First-principles data

[r²SCAN] PrRu2Si2 [P4/nmm]: spin polarization of the current (negative for minority spin) = 0.00 %, ωp,min over all directions = 3.12 eV, intraband plasma frequency maximised over crystal directions = 4.40 eV, ρλ product = 14.0 10⁻¹⁶ Ω m², resistivity–mean free path product along the most favorable axis = 11.9 10⁻¹⁶ Ω m², resistivity–mean free path product along the least favorable axis = 21.6 10⁻¹⁶ Ω m²
[r2SCAN, Reuss's bound at 300 K] MgNbIrZn [F-43m]: BR (300 K, r2SCAN) = 165.6 GPa